{"compound": "amorphous In-Zn mixed oxide with a molar In-to-Zn ratio of 1:1", "system": "O atom (bonded to 3 In at 2.01 to 2.10 Å), defect-free, melt-quenched sample 7", "method": "HSE06 on r2SCAN geometries", "remark": "such values missed their lab check; a learned potential made the glass", "NQCC C_Q for ¹⁷O [MHz]": 6.09}
{"compound": "amorphous In-Zn oxide (In:Zn = 2:1)", "system": "O atom (bonded to 2 In and 2 Zn; 3.13 Å from the defect) at an O vacancy holding one H (charge +1; as H on metal; the missing O was bonded to 4 In; nearest metals In at 2.1 Å, In at 2.2 Å, In at 2.4 Å, In at 2.8 Å and Zn at 3.7 Å)", "method": "r2SCAN", "remark": "such values missed their lab check; a learned potential made the glass; the structure isn't a minimum in HSE06; the sign means little, as η is near 1", "NQCC C_Q for ¹⁷O [MHz]": 1.88, "ηQ": 0.90}
{"compound": "amorphous Ga-Zn mixed oxide with a molar Ga-to-Zn ratio of 1:1", "system": "O atom (bonded to 2 Ga and 1 Zn; 3.03 Å from the defect) at interstitial H (charge -1; as H on metal; nearest metals Zn at 1.6 Å, Zn at 1.6 Å, Ga at 2.7 Å, Ga at 3.0 Å and Ga at 3.4 Å)", "method": "HSE06 on r2SCAN geometries", "remark": "such values missed their lab check; a learned potential made the glass; usually not the lowest form at this charge; includes a lasting rearrangement of the glass", "NQCC C_Q for ¹⁷O [MHz]": 5.31}
{"compound": "amorphous In-Zn mixed oxide with a molar In-to-Zn ratio of 1:2", "system": "O atom (bonded to 2 In and 2 Zn; 3.34 Å from the defect) at an O vacancy (charge +2; the missing O was bonded to 2 In and 2 Zn; nearest metals Zn at 1.7 Å, In at 2.2 Å, In at 2.3 Å, Zn at 2.9 Å and Zn at 3.2 Å)", "method": "r2SCAN", "remark": "such values missed their lab check; a learned potential made the glass", "NQCC C_Q for ¹⁷O [MHz]": 1.73, "ηQ": 0.89}
{"compound": "amorphous multicomponent oxide with In, Ga and Zn cations in a mole ratio of 1:4:1", "system": "O atom (bonded to 1 In and 2 Ga; 2.83 Å from the defect) at an O vacancy (charge +2; the missing O was bonded to 1 In, 2 Ga and 1 Zn; nearest metals Ga at 1.9 Å, Zn at 2.2 Å, In at 2.3 Å, Ga at 2.4 Å and Ga at 3.5 Å)", "method": "r2SCAN", "remark": "such values missed their lab check; a learned potential made the glass; includes a lasting rearrangement of the glass", "NQCC C_Q for ¹⁷O [MHz]": 5.54, "ηQ": 0.52}
{"compound": "amorphous In-Ga mixed oxide with a molar In-to-Ga ratio of 2:1", "system": "O atom (bonded to 4 In; 3.54 Å from the defect) at an O vacancy (charge +2; the missing O was bonded to 2 In and 1 Ga; nearest metals In at 2.2 Å, In at 2.2 Å, Ga at 2.9 Å, In at 3.1 Å and Ga at 3.2 Å)", "method": "r2SCAN", "remark": "such values missed their lab check; a learned potential made the glass", "NQCC C_Q for ¹⁷O [MHz]": 3.04, "ηQ": 0.41}
{"compound": "amorphous Ga-Zn mixed oxide with a molar Ga-to-Zn ratio of 2:1", "system": "O atom (bonded to 3 Ga; to 3 Ga and 1 Zn without the defect; 2.04 Å from the defect) at interstitial H (charge +1; as a hydroxyl; nearest metals Ga at 2.3 Å, Zn at 2.5 Å, Zn at 2.5 Å, Ga at 2.9 Å and Ga at 3.1 Å)", "method": "LAK on r2SCAN geometries", "remark": "such values missed their lab check; a learned potential made the glass", "NQCC C_Q for ¹⁷O [MHz]": 4.28}
{"compound": "amorphous In-Ga oxide (In:Ga = 1:2)", "system": "O atom (bonded to 1 In and 3 Ga; 2.82 Å from the defect) at an O vacancy (charge 0; the missing O was bonded to 2 In and 2 Ga; nearest metals In at 1.8 Å, Ga at 2.1 Å, Ga at 2.1 Å, In at 2.6 Å and Ga at 3.3 Å)", "method": "HSE06 on r2SCAN geometries", "remark": "such values missed their lab check; a learned potential made the glass", "NQCC C_Q for ¹⁷O [MHz]": -3.69}
{"compound": "amorphous Ga-Zn mixed oxide with a molar Ga-to-Zn ratio of 5:1", "system": "O atom (bonded to 3 Ga and 1 Zn at 1.88 to 2.35 Å), defect-free, melt-quenched sample 7", "method": "r2SCAN", "remark": "such values missed their lab check; a learned potential made the glass", "NQCC C_Q for ¹⁷O [MHz]": 4.23, "ηQ": 0.40}
{"compound": "amorphous multicomponent oxide with In, Ga and Zn cations in a mole ratio of 3:2:1", "system": "O atom (bonded to 1 In, 1 Ga and 1 Zn; 3.90 Å from the defect) at interstitial H (charge +1; as a hydroxyl; nearest metals In at 2.4 Å, In at 2.6 Å, Ga at 3.0 Å, In at 3.1 Å and In at 3.3 Å)", "method": "r2SCAN", "remark": "such values missed their lab check; a learned potential made the glass", "NQCC C_Q for ¹⁷O [MHz]": 4.39, "ηQ": 0.62}
{"compound": "amorphous In-Ga mixed oxide with a molar In-to-Ga ratio of 1:5", "system": "O atom (bonded to 1 In and 2 Ga; 3.59 Å from the defect) at interstitial H (charge -1; as a hydroxyl; nearest metals Ga at 2.3 Å, Ga at 2.8 Å, Ga at 2.8 Å, Ga at 2.8 Å and Ga at 3.2 Å)", "method": "HSE06 on r2SCAN geometries", "remark": "such values missed their lab check; a learned potential made the glass; the structure isn't a minimum in HSE06; metals trap two of the electrons, and in HSE06 such forms are almost never as stable as charge +1", "NQCC C_Q for ¹⁷O [MHz]": 5.72}
{"compound": "amorphous In-Ga-Zn oxide (In:Ga:Zn = 2:3:1)", "system": "O atom (bonded to 2 Ga and 1 Zn at 1.84 to 2.03 Å), defect-free, quenched sample 5", "method": "HSE06 on r2SCAN geometries", "remark": "such values missed their lab check; a learned potential made the glass", "NQCC C_Q for ¹⁷O [MHz]": 6.49}
{"compound": "amorphous multicomponent oxide with In, Ga and Zn cations in a mole ratio of 1:3:6", "system": "O atom (bonded to 1 In, 1 Ga and 1 Zn; 3.14 Å from the defect) at an O vacancy holding one H (charge +1; as H on metal; the missing O was bonded to 1 In, 1 Ga and 2 Zn; nearest metals Zn at 1.9 Å, Zn at 2.0 Å, Ga at 2.4 Å, In at 2.4 Å and Zn at 2.9 Å)", "method": "HSE06 on r2SCAN geometries", "remark": "such values missed their lab check; a learned potential made the glass", "NQCC C_Q for ¹⁷O [MHz]": 3.56}
{"compound": "amorphous In-Zn oxide (In:Zn = 5:1)", "system": "O atom (bonded to 3 In; to 4 In without the defect; 3.79 Å from the defect) at an O vacancy holding two H (charge 0; as two H on metals; the missing O was bonded to 3 In; nearest metals In at 2.0 Å, In at 2.1 Å, In at 2.2 Å, In at 3.3 Å and Zn at 3.3 Å)", "method": "HSE06 on r2SCAN geometries", "remark": "such values missed their lab check; a learned potential made the glass", "NQCC C_Q for ¹⁷O [MHz]": 4.57}
{"compound": "amorphous multicomponent oxide with In, Ga and Zn cations in a mole ratio of 4:1:1", "system": "O atom (bonded to 4 In; 2.88 Å from the defect) at an O vacancy (charge +2; the missing O was bonded to 4 In; nearest metals In at 2.0 Å, In at 2.6 Å, In at 2.6 Å, In at 2.7 Å and In at 3.6 Å)", "method": "HSE06 on r2SCAN geometries", "remark": "such values missed their lab check; a learned potential made the glass; includes a lasting rearrangement of the glass", "NQCC C_Q for ¹⁷O [MHz]": -4.20}
{"compound": "amorphous Ga-Zn oxide (Ga:Zn = 1:2)", "system": "O atom (bonded to 1 Ga and 2 Zn; 2.83 Å from the defect) at an O vacancy with one H 2.1 Å away (charge +1; as H on metal; the missing O was bonded to 3 Ga; the metals nearest to the vacant site are Ga at 1.9 Å, Ga at 2.2 Å, Ga at 2.4 Å, Zn at 2.6 Å and Zn at 2.7 Å)", "method": "LAK on r2SCAN geometries", "remark": "such values missed their lab check; a learned potential made the glass", "NQCC C_Q for ¹⁷O [MHz]": 3.86}
{"compound": "low-density a-InGaZnO4 (ρ = 5.24 g/cm³)", "system": "O atom (bonded to 2 In, 1 Ga and 1 Zn; 3.46 Å from the defect) at an O vacancy holding one H (charge -1; as H on metal; the missing O was bonded to 1 In, 1 Ga and 1 Zn; nearest metals Ga at 1.5 Å, Zn at 1.7 Å, In at 2.3 Å, Zn at 3.0 Å and Zn at 3.3 Å)", "method": "HSE06 on r2SCAN geometries", "remark": "such values missed their lab check; a learned potential made the glass; it may ionize in a larger cell; metals trap two of the electrons, and in HSE06 such forms are almost never as stable as charge +1; the sign means little, as η is near 1", "NQCC C_Q for ¹⁷O [MHz]": 2.43}
{"compound": "amorphous In-Zn mixed oxide with a molar In-to-Zn ratio of 1:3", "system": "O atom (bonded to 1 In and 3 Zn; 3.86 Å from the defect) at interstitial H (charge +1; as a hydroxyl; nearest metals Zn at 2.4 Å, Zn at 2.5 Å, In at 2.6 Å, In at 2.7 Å and In at 2.7 Å)", "method": "r2SCAN", "remark": "such values missed their lab check; a learned potential made the glass", "NQCC C_Q for ¹⁷O [MHz]": 2.09, "ηQ": 0.43}
{"compound": "amorphous Ga-Zn mixed oxide with a molar Ga-to-Zn ratio of 1:5", "system": "O atom (bonded to 4 Zn; 3.16 Å from the defect) at an O vacancy holding one H (charge +1; as H on metal; the missing O was bonded to 5 Zn; nearest metals Zn at 2.1 Å, Zn at 2.1 Å, Zn at 2.4 Å, Zn at 2.4 Å and Zn at 2.8 Å)", "method": "LAK on r2SCAN geometries", "remark": "such values missed their lab check; a learned potential made the glass", "NQCC C_Q for ¹⁷O [MHz]": -1.45}
{"compound": "amorphous multicomponent oxide with In, Ga and Zn cations in a mole ratio of 1:2:1", "system": "O atom (bonded to 2 Ga and 1 Zn; 3.60 Å from the defect) at an O vacancy holding one H (charge -1; as H on metal; the missing O was bonded to 1 In, 1 Ga and 1 Zn; nearest metals Ga at 1.8 Å, Zn at 2.1 Å, In at 2.6 Å, Zn at 3.0 Å and Ga at 3.2 Å)", "method": "r2SCAN", "remark": "such values missed their lab check; a learned potential made the glass; it may ionize in a larger cell; metals trap two of the electrons, and in HSE06 such forms are almost never as stable as charge +1", "NQCC C_Q for ¹⁷O [MHz]": 5.49, "ηQ": 0.34}
{"compound": "amorphous multicomponent oxide with In, Ga and Zn cations in a mole ratio of 2:1:2", "system": "O atom (bonded to 2 In and 1 Zn; 2.61 Å from the defect) at interstitial H (charge -1; as H on metal; nearest metals Zn at 1.6 Å, In at 2.1 Å, In at 2.6 Å, In at 3.0 Å and In at 3.4 Å)", "method": "HSE06 on r2SCAN geometries", "remark": "such values missed their lab check; a learned potential made the glass; usually not the lowest form at this charge; the sign means little, as η is near 1", "NQCC C_Q for ¹⁷O [MHz]": 5.74}
{"compound": "amorphous In-Ga-Zn oxide (In:Ga:Zn = 2:1:3)", "system": "O atom (bonded to 1 In and 3 Zn at 1.95 to 2.16 Å), defect-free, quenched sample 5", "method": "HSE06 on r2SCAN geometries", "remark": "such values missed their lab check; a learned potential made the glass", "NQCC C_Q for ¹⁷O [MHz]": 2.50}
{"compound": "amorphous multicomponent oxide with In, Ga and Zn cations in a mole ratio of 3:1:2", "system": "O atom (bonded to 3 In; 2.47 Å from the defect) at an O vacancy (charge 0; the missing O was bonded to 3 In and 1 Ga; nearest metals In at 1.5 Å, Ga at 1.8 Å, In at 2.3 Å, In at 2.4 Å and Zn at 3.0 Å)", "method": "r2SCAN", "remark": "such values missed their lab check; a learned potential made the glass; it may ionize in a larger cell", "NQCC C_Q for ¹⁷O [MHz]": 3.98, "ηQ": 0.33}
{"compound": "amorphous In2O3", "system": "O atom (bonded to 3 In; 3.58 Å from the defect) at an O vacancy with one H 2.8 Å away (charge -1; as H on metal; the missing O was bonded to 4 In; the metals nearest to the vacant site are In at 1.8 Å, In at 2.1 Å, In at 2.1 Å, In at 2.6 Å and In at 3.7 Å)", "method": "LAK on r2SCAN geometries", "remark": "such values missed their lab check; a learned potential made the glass; it may ionize in a larger cell; metals trap two of the electrons, and in HSE06 such forms are almost never as stable as charge +1", "NQCC C_Q for ¹⁷O [MHz]": 5.26}
{"compound": "amorphous In-Ga mixed oxide with a molar In-to-Ga ratio of 3:1", "system": "O atom (bonded to 2 In and 1 Ga; 2.92 Å from the defect) at an O vacancy (charge 0; the missing O was bonded to 4 In; nearest metals In at 1.8 Å, In at 2.0 Å, In at 2.4 Å, In at 2.6 Å and In at 3.3 Å)", "method": "r2SCAN", "remark": "such values missed their lab check; a learned potential made the glass; it may ionize in a larger cell", "NQCC C_Q for ¹⁷O [MHz]": 4.23, "ηQ": 0.76}
{"compound": "amorphous form of Ga2O3", "system": "O atom (bonded to 3 Ga; 3.56 Å from the defect) at interstitial H (charge +1; as a hydroxyl; nearest metals Ga at 2.3 Å, Ga at 2.6 Å, Ga at 2.7 Å, Ga at 2.7 Å and Ga at 2.9 Å)", "method": "r2SCAN", "remark": "such values missed their lab check; a learned potential made the glass", "NQCC C_Q for ¹⁷O [MHz]": 4.45, "ηQ": 0.36}
{"compound": "amorphous multicomponent oxide with In, Ga and Zn cations in a mole ratio of 1:1:2", "system": "O atom (bonded to 1 In, 1 Ga and 1 Zn; to 2 In, 1 Ga and 1 Zn without the defect; 2.63 Å from the defect) at an O vacancy with one H 3.1 Å away (charge -1; as H on metal; the missing O was bonded to 1 In, 1 Ga and 2 Zn; the metals nearest to the vacant site are In at 1.7 Å, In at 2.1 Å, Zn at 2.2 Å, Ga at 2.7 Å and Zn at 3.2 Å)", "method": "r2SCAN", "remark": "such values missed their lab check; a learned potential made the glass; metals trap two of the electrons, and in HSE06 such forms are almost never as stable as charge +1; includes a lasting rearrangement of the glass; the sign means little, as η is near 1", "NQCC C_Q for ¹⁷O [MHz]": 3.44, "ηQ": 0.91}